First-principles data

Calculations on C on N's site next to a vacancy of N in wurtzite AlN (P63mc) (charge +1, spin 1/2, about Cs symmetry, nucleus: Al with 4 N at 1.87 to 1.91 Å, 2.98 Å from the atom with the most spin, mean of 2 alike) with DD-PBE0 on HSE06 geometries (remark: the sign means little, as η is near 1) yield a quadrupole coupling eQVzz/h of ²⁷Al of -3.04 MHz.
With PBEsol ΔSCF on r2SCAN+rVV10 geometries, we obtain for a C atom (bonded to 3 H and N; one of 2 alike) of intact adsorbed SiH3(NMe2) on bare a-InGaZnO4 (coverage 0.86 per nm²) (remark: not checked against measurements; one small patch, and a learned potential made the glass; at best metastable, as a reacted form is lower) a core-level C 1s binding-energy shift (relative to C bonded to 3 H and N in gaseous SiH3(NMe2)) of -0.44 eV.
Calculations on SiH2Br* dissociation to SiHBr* + H* over Si-terminated TiSi(210) (lattice constants b < c < a) with optB88-vdW//rev-vdW-DF2 (remark: the same calculation in rev-vdW-DF2 missed its lab check) yield an activation barrier from the adsorbed reactant of 0.43 eV.
With r2SCAN+rVV10//rev-vdW-DF2, we obtain for the reaction NiCp2* + O* → Ni(cyclo[CCHCHCHCH])(Cp)* + OH* on Ni(111) (remark: this method puts whole depositions too far uphill) a reaction energy (each species adsorbed separately) of -1.94 eV.
With PBE0-D3(BJ) on r2SCAN+rVV10 geometries, we obtain for the reaction Al-O + H2O → Al-OH + H-O of one molecule with one Al-O bond in amorphous Al3O3N (at one 1.79 Å bond picked as typical, with the attacked Al bonded to 2 O and 2 N, and the leaving O to 3 Al at angles of 89° and 131° to the bond) (remark: a learned potential made the glass; the attacked bond doesn't fully break) a calculated gap of the cell at Γ (at the transition state) of 5.45 eV and a calculated gap of the cell at Γ (in the product) of 5.53 eV.
With a collision-limit estimate on CCSD(T)//PBE0-D3(BJ) with Lindemann falloff, we obtain for the gas-phase reaction cyclo[CH(CH(CH3)2)CH2CH2CH(CH3)CH2CH2] → cyclo[CH(CH3)CH2CH2CHCH2CH2] + CH3CHCH3 (remark: not checked against measurements) a log10 of an upper bound on the rate constant in s⁻¹ (300 °C, in 100 Pa of N2) of -10.5.
With DD-RSH-CAM, we obtain for interstitial Cl in InAl7N8 (Cm) (an ordered alloy) (remark: a lower state may be missing; not converged with the cell's size; a charge may not be stable; this method missed its lab check) a transition level above valence band (+1/0) of 3.55 eV, a transition level below conduction band (+1/0) of 1.68 eV, a transition level above valence band (0/-1) of 3.72 eV and a transition level below conduction band (0/-1) of 1.50 eV.
With r2SCAN+rVV10, we obtain for Ti(OiPr)4 adsorbed on bare Ge(100), with buckled dimers (p(2×2)) (coverage 0.39 per nm², intact) a shortest bond from adsorbate O to surface Ge of 1.96 Å, a largest change in Ti-O bond length on adsorption of 0.171 Å and a largest change in C-O bond length on adsorption of 0.061 Å.
With ωB97X-D3(BJ), we obtain for gaseous IrO2I2⁻ (singlet, anion of: diiododioxoiridium) a Hirshfeld charge on the Ir atom of 0.30 e, a Hirshfeld charge on each O atom of -0.29 e and a Hirshfeld charge on each I atom of -0.36 e.
With harmonic transition-state theory on optB88-vdW//rev-vdW-DF2, we obtain for the reaction Ru(acac)* + O* → Ru* + CH3C(O)2CHC(CH3)O* on Ru(10-11) (acac: acetylacetonate) (remark: the same calculation in rev-vdW-DF2 missed its lab check on barriers; close to its periodic image, so may depend on the cell's size; the saddle is only one stage's, and another may be higher; the barrier may be too low, as DFT didn't follow the whole path; DFT didn't follow the whole path; the saddle is mainly another motion than the bond's breaking) a log10 of the forward rate constant in s⁻¹ (200 °C, per site at unit coverages) of -8.5, a log10 of the forward rate constant in s⁻¹ (300 °C, per site at unit coverages) of -4.8 and a log10 of the forward rate constant in s⁻¹ (400 °C, per site at unit coverages) of -2.3.
Calculations on the dissociative (e,2e) reaction of gas-phase TaFCl3 leading to neutral TaCl3 and the F⁺ ion with B2GP-PLYP-D3(BJ)//ωB97X-D3(BJ) (remark: not checked against measurements; a ground state's spin is unsure) yield a thermochemical threshold energy at 0 K of 23.23 eV.
Calculations on the band of the antisymmetric N-H stretch of NH2 bonded to Si (one mode per cell) at the reacting site after the step N-H* + SiMe3(NMe2) → N-SiMe3* + HNMe2 on (NH2 + H)/Si(100)-(2×1) with one pair on every dimer and all pairs oriented alike along the row (1.2 nm² cell) with rev-vdW-DF2 (remark: the product may have lower forms) yield a mean length of the stretching bonds of 1.025 Å.